First-principles data

[r2SCAN+SOC] tetragonal Zr3S (I-4, no. 82), (110) face, 15.2 Å thin film: work function = 3.2 eV
[r2SCAN+rVV10] tetragonal Ta2Ru3Al (P4/mmm, no. 123), (110) face, 8.8 Å thin film (remark: doubtful): density of states within about 0.2 eV of the Fermi level = 0.449 states/eV per atom
[DFT-r2SCAN] tetragonal Ti3IrO (I4/mcm, no. 140), In_{Ir}, 1/8 substitution: substitution energy = 2.0 eV
[DFT-HSE06] Hf5TiCN5 (Pm), neutral N vacancy (site 1 of 5), 24-atom cell: density of states within about 0.4 eV of the Fermi level = 0.265 states/eV per atom
[DFT-HSE06] tetragonal Mn3CoFe6Ni6 (I4mm, no. 107) (remark: doubtful: it includes the strain energy of another functional's geometry): energy of mixing from Mn2Fe3Ni3 and Co2Fe3Ni3 in the P4mm structure = -4.726 meV/atom
[DFT-r2SCAN] trigonal Ga3AlN3P (P3m1, no. 156), V_{Ga}^0 (site 4 of 6), 48-atom simulation cell: mean outward shift of the defect site's first shell of neighbours = 0.241 Å, largest shift of a host atom = 0.273 Å
[r2SCAN+D3(BJ)] UB2O6 (C2), sheet, 2 layers: cleavage energy = 0.4 J/m²
[mBEEF] orthorhombic C2A (Ima2, no. 46), Bi_{Ca}, 1/8 substitution: net spin moment of the cell = 1 μB, largest spin moment on one atom = 0.328 μB